DFT results

PBEsol on HSE06 geometries predicts that an O vacancy (charge 0; 1.6 Å into the amorphous In3GaZn2O8 from the interface; nearest its centre are Zn at 1.9 Å, In at 2.2 Å and In at 2.2 Å) in a stack of amorphous HfO2 on amorphous In3GaZn2O8 (remark: atoms' shifts narrowly missed their lab check; one small model of the interface) has a defect-induced initial-state Ga 2p core-level shift for one atom 3.1 Å from the defect center of 0.26 eV, a defect-induced initial-state O 1s core-level shift for one atom 3.3 Å from the defect center of 0.06 eV, a defect-induced O 1s core-level binding energy shift (initial-state approximation, mean of 2 atoms at 3.4 Å from the defect centre) of 0.02 eV and a defect-induced initial-state Hf 4f core-level shift for one atom 3.7 Å from the defect center of 0.17 eV.
hybrid DFT (HSE06) predicts that H interstitial in amorphous In-Ga-Zn-O (In:Ga:Zn = 1:1:4) (mean over 4 sites with 1 In + 1 Zn around the site, Fermi level at the conduction band minimum, against ½H2) (remark: a learned potential made the glass; not checked against measurements) has a formation energy of the defect with charge -1 (non-hydride configurations excluded at charge -1) of 0.82 eV.
DFT-PBEsol gives monoclinic (P21/c) HfO2 (clamped to the polar phase's (001) plane at +3% biaxial strain, in its own lowest orientation) (remark: not checked against measurements) a short lattice constant of the pseudocubic cell of 5.075 angstrom, an intermediate axis length of the pseudocubic unit cell of 5.168 angstrom and a longest cell edge in the pseudocubic setting of 5.385 angstrom.
r²SCAN+rVV10 predicts that one Ar atom in Si2N2O (amorphous) (single-cell bottleneck in a ring containing 6 silicon, 5 nitrogen and 1 oxygen atoms, center-to-nearest-atom distance 1.56 Å in the pristine glass, closest approach 2.23 Å between Ar and O) (remark: a learned potential made the glass) has a length of the activated jump of 5.8 angstrom, a Δr_max of the glass atoms (initial to final state of the jump) of 0.5 angstrom, a hopping barrier for that one jump from its shallower minimum, using coarser settings of 1.97 eV and a diffusion barrier of that individual hop from its more stable site, with coarser settings of 5.87 eV.